Calculated properties

HSE06 predicts that a Co dopant on a Hf site in monoclinic hafnium(IV) oxide (charge -2, spin 3/2, about C1 symmetry, nucleus: O with 2 Hf at 1.97 to 2.06 Å and 1 Co at 2.06 Å, 2.06 Å from the atom with the most spin) has a net p-electron spin within the atom's projector augmented-wave sphere of 0.030 electrons.